## ZnInGaO4 [R3m], interstitial F
DD-RSH-CAM results
remark: a lower state may be missing; a further charge may be stable; this method missed its lab check
most positive stable charge state: 1 e
minimum stable charge q<sub>min</sub>: -1 e

## a-InGaZnO (In:Ga:Zn = 4:1:1), O atom (of a hydroxyl; neighbours Ga at 2.00 Å (which has 6 O), In at 2.18 Å (6 O), In at 2.51 Å (6 O); H at 0.993 Å; 0.99 Å from the defect) at interstitial H (charge +1; as a hydroxyl; nearest metals Ga at 2.4 Å, In at 2.6 Å, In at 2.6 Å, In at 2.9 Å and Ga at 3.2 Å), broadened by 1 eV, energy scale aligned to the experimental peak of ZnO
r2SCAN with half a core hole results
remark: not checked against measurements; a learned potential made the glass
O K-edge σ<sub>abs</sub> at peak 1 of 2: 0.86 Mb
O K-edge absorption cross section at the 2nd of 2 peaks: 1.46 Mb

## gas-phase electron-impact dissociative ionization e + SOF<sub>3</sub> → SOF<sub>2</sub>⁺ + F + 2e
CCSD(T)//ωB97X-D3(BJ) results
remark: not checked against measurements
0 K thermochemical threshold energy: 13.04 eV

## electron-induced loss of a singly charged hydrogen cation from gas-phase InHBr<sub>2</sub> leaving neutral InBr<sub>2</sub> and 2 free electrons
B2GP-PLYP-D3(BJ)//ωB97X-D3(BJ) results
remark: not checked against measurements
0 K thermochemical threshold energy: 16.23 eV

## AuGeLi<sub>2</sub> [#216], cell and coordinates from the r²SCAN meta-GGA
DFT-r2SCAN results
ρ₀λ product (constant mean free path approximation): 11.0 ×10⁻¹⁶ Ω m²

## wurtzite-type AlN with indium substituted on 50% of the cation sites, zero pressure, one Al<sub>24</sub>In<sub>24</sub>N<sub>48</sub> SQS, single-domain state
DFT (LDA) results
remark: not checked against measurements
elastic constant C<sub>11</sub>: 294 GPa
elastic constant C<sub>12</sub>: 128 GPa
elastic constant C<sub>13</sub>: 105 GPa
elastic constant C<sub>33</sub>: 304 GPa
elastic constant C<sub>44</sub>: 74 GPa

## the reaction P2* → 2 P* on Al/Rh-terminated RhAl(110)
optB88-vdW//rev-vdW-DF2 results
remark: the same calculation in rev-vdW-DF2 missed its lab check; an adsorbate's atoms are at most weakly bonded to each other
transition-state energy relative to the adsorbed reactant: 0.74 eV

## a-InGaZnO (In:Ga:Zn = 5:1:6), O atom (bonded to 1 In, 1 Ga and 1 Zn; to 2 In, 1 Ga and 1 Zn without the defect; 2.73 Å from the defect) at interstitial H (charge -1; as a hydroxyl; nearest metals Zn at 2.4 Å, Zn at 2.5 Å, In at 2.7 Å, Zn at 2.9 Å and Zn at 3.3 Å)
HSE06 on r2SCAN geometries results
remark: such values missed their lab check; a learned potential made the glass; it may ionize in a larger cell; metals trap two of the electrons, and in HSE06 such forms are almost never as stable as charge +1
¹⁷O C_Q: 4.78 MHz

## clean tungsten (110) surface, reaction [C5H7O2]* + Ta(NMe2)5 → NMe2* + [C5H7O2]Ta(NMe2)4* (Ta(NMe2)5 = pentakis(dimethylamido)tantalum) at a full inhibitor layer of acetylacetone (enol) (bound by Hacac → C5H7O2* + ½ H2; 2.7 per nm²), lateral cell area: 1.48 nm²
r2SCAN+rVV10 results
remark: not checked against measurements; from a constrained structure, not a true saddle
transition-state energy relative to the separated reactants: 4.73 eV
activation energy from the adsorbed state: 5.56 eV

## gas-phase reaction Sn(acac)2 + H2O → Sn(OH)(acac) + Hacac, acac: acetylacetonato
ωB97M-V//PBE0-D3(BJ) results
remark: not checked against measurements; the barrier from the reactants' complex may be much higher
single-step enthalpy of the transition state relative to separated reactants at 298 K: 64.0 kJ mol⁻¹
ΔG‡ (298 K, 1 bar), one step, relative to separated reactants: 107 kJ mol⁻¹
ΔG‡ (500 K, 1 bar), one step, relative to separated reactants: 137 kJ mol⁻¹
ΔG‡ (700 K, 1 bar), one step, relative to separated reactants: 168 kJ mol⁻¹

## clean ruthenium (0001) surface, reaction Ru(tmm)(CO)3 → Ru(tmm)(CO)2* + CO* (Ru(tmm)(CO)3 = tricarbonyl(trimethylenemethane)ruthenium) at a full inhibitor layer of 1-hexyne (bound by BuCCH → C6H9* + ½ H2; 6.3 per nm²), less one molecule per cell,, in-plane cell area 1.57 nm², pressure of the gas 10 Pa
transition-state theory on rev-vdW-DF2//r2SCAN+rVV10 results
remark: not checked against measurements; from a constrained structure, not a true saddle; other bonds change too; the top may be a constrained point on the way into the layer; with estimated vibrations
decadic logarithm of the rate coefficient in s⁻¹ for reaction out of the adsorbed state at 250 °C: -24.0

## SiI<sub>2</sub>(a) → SiI(a) + I(a) on the Mo(111) facet
harmonic transition-state theory on RPBE//rev-vdW-DF2 results
remark: the path may rise further; only an estimate, as no saddle converged; a reactant or product has no intact minimum; further bonds break past the saddle
log₁₀ of the forward rate constant k<sub>f</sub> (s⁻¹) at 200 °C: 12.1
log₁₀ of the forward rate constant k<sub>f</sub> (s⁻¹) at 300 °C: 12.2
log₁₀ of the forward rate constant k<sub>f</sub> (s⁻¹) at 400 °C: 12.2
log₁₀ of the surface reaction probability per collision from the gas phase at 300 °C: 0.0

## silica [#152], alpha-quartz form, pure shear stress on (01-11) along [-12-1-3], cell otherwise relaxed
DFT-PBEsol results
remark: the indices depend on the axes' setting, which may be turned 180° about c from the usual one
true stress in shear at 42% strain: 14.0 GPa
true stress in shear at 43.6% strain: 14.1 GPa
true stress in shear at 45.5% strain: 13.9 GPa
true stress in shear at 49% strain: 15.4 GPa

## solid Al2(C2H7N2)2(Me)4 (C2H7N2 has SMILES CN(C)[NH-]), hypothetical molecular solid isotypic with the gallium analogue, P-1, Z(primitive) = 1
rev-vdW-DF2 results
mean r(Al–C): 1.975 angstrom
mean r(Al–N): 1.980 angstrom
closest intermolecular C···H contact: 2.88 angstrom
shortest nonbonded C...C distance between molecules: 3.47 angstrom
shortest nonbonded H...H distance between molecules: 2.34 angstrom

## gas-phase addition Mo((CH3)3CN)2(N(CH3)2)2 + H2O → Mo((CH3)3CNH)((CH3)3CN)(N(CH3)2)2(OH)
transition-state theory with Eckart tunneling on ωB97M-V//ωB97X-D3(BJ) results
remark: not checked against measurements; may be far slower at low pressure
common logarithm of the limiting high-pressure reaction probability per collision at 100 °C: -12.4
common logarithm of the limiting high-pressure reaction probability per collision at 200 °C: -11.0
common logarithm of the limiting high-pressure reaction probability per collision at 300 °C: -10.1
common logarithm of the limiting high-pressure reaction probability per collision at 400 °C: -9.4

## a-InGaZnO (In:Ga:Zn = 3:1:1), In atom (bonded to 5 O; 3.74 Å from the defect) at interstitial H (charge -1; as H on metal; nearest metals Zn at 1.6 Å, Zn at 1.7 Å, In at 2.6 Å, In at 2.7 Å and In at 3.5 Å)
LAK on r2SCAN geometries results
remark: such values missed their lab check, which had only other elements; a learned potential made the glass; usually not the lowest form at this charge; includes a lasting rearrangement of the glass
¹¹⁵In nuclear quadrupole coupling constant (C_Q): -271 MHz